DFT results

[HSE06, on the structure from r2SCAN] Ga1 O2 Rb1 in #61: optical dielectric constant ε∞ calculated with HSE06 = 2.93
[HSE06, on the structure from r2SCAN+rVV10] CaSn(BO3)2 in R-3: optical dielectric constant ε∞ calculated with HSE06 = 3.00
[HSE06, on the structure from r2SCAN] F6 Hf1 Zn1 in #225: optical dielectric constant ε∞ calculated with HSE06 = 2.00
[HSE06, on the structure from r2SCAN+rVV10] Br3 Cl1 Li4 in #166: optical dielectric constant ε∞ calculated with HSE06 = 3.18